With HSE06 on r²SCAN geometries, we obtain for an O atom (bonded to 3 Ga at 1.86 to 1.94 Å) (the higher in coupling of 2 such) in amorphous indium gallium oxide with an atomic In:Ga ratio of 1:5 (non-defective cell, melt-quench realization 7) (remark: such values missed their lab check; a learned potential made the glass) a ¹⁷O NMR quadrupolar coupling parameter C_Q of 5.49 MHz.

With LAK on r²SCAN geometries, we obtain for an O atom (bonded to 2 In and 2 Ga; 2.58 Å from the defect) at an O vacancy holding one H (charge +1; as H on metal; the missing O was bonded to 1 In, 2 Ga and 1 Zn; nearest metals Ga at 1.8 Å, In at 2.0 Å, Ga at 2.6 Å, Zn at 3.1 Å and Ga at 3.2 Å) in amorphous In-Ga-Zn oxide (In:Ga:Zn = 3:2:1) (remark: such values missed their lab check; a learned potential made the glass) a ¹⁷O NMR quadrupolar coupling parameter C_Q of 1.98 MHz.

Calculations on an O atom (of a hydroxyl; neighbours Zn at 2.03 Å (which has 5 O), Zn at 2.05 Å (4 O), Zn at 2.18 Å (6 O); H at 0.971 Å; 0.97 Å from the defect) at interstitial H (charge -1; as a hydroxyl; nearest metals Zn at 2.4 Å, Zn at 2.5 Å, Zn at 2.5 Å, Zn at 2.6 Å and In at 3.0 Å) in amorphous indium zinc oxide with an atomic In:Zn ratio of 2:1 with LAK on r²SCAN geometries (remark: such values missed their lab check; a learned potential made the glass; it may ionize in a larger cell; metals trap two of the electrons, and in HSE06 such forms are almost never as stable as charge +1) yield a ¹⁷O NMR quadrupolar coupling parameter C_Q of -6.12 MHz and a quadrupole asymmetry parameter η of 0.45.

With r2SCAN, we obtain for an O atom (bonded to 2 Ga and 2 Zn; 2.92 Å from the defect) at interstitial H (charge +1; as a hydroxyl; nearest metals Ga at 2.4 Å, Zn at 2.6 Å, Ga at 2.6 Å, Zn at 3.1 Å and Ga at 3.1 Å) in amorphous Ga-Zn oxide (Ga:Zn = 5:1) (remark: such values missed their lab check; a learned potential made the glass; includes a lasting rearrangement of the glass) a ¹⁷O NMR quadrupolar coupling parameter C_Q of 3.29 MHz and a quadrupole asymmetry parameter η of 0.88.

With r2SCAN, we obtain for an O atom (bonded to 3 Ga; 3.68 Å from the defect) at interstitial H (charge -1; as a hydroxyl; nearest metals Ga at 2.4 Å, Ga at 2.5 Å, Ga at 2.5 Å, In at 2.9 Å and Ga at 3.2 Å) in amorphous indium gallium oxide with an atomic In:Ga ratio of 1:2 (remark: such values missed their lab check; a learned potential made the glass; metals trap two of the electrons, and in HSE06 such forms are almost never as stable as charge +1) a ¹⁷O NMR quadrupolar coupling parameter C_Q of 5.23 MHz and a quadrupole asymmetry parameter η of 0.30.

Calculations on an O atom (neighbours Ga at 1.80 Å (which has 4 O), Ga at 1.91 Å (5 O), Ga at 1.96 Å (4 O); 2.47 Å from the defect) at an O vacancy holding two H (charge 0; as two H on metals; the missing O was bonded to 2 Ga and 1 Zn; nearest metals Ga at 1.7 Å, Zn at 1.8 Å, Ga at 2.1 Å, Ga at 3.0 Å and Ga at 3.3 Å) in amorphous Ga-Zn oxide (Ga:Zn = 2:1) with HSE06 on r²SCAN geometries (remark: such values missed their lab check; a learned potential made the glass) yield a ¹⁷O NMR quadrupolar coupling parameter C_Q of 5.49 MHz and a quadrupole asymmetry parameter η of 0.60.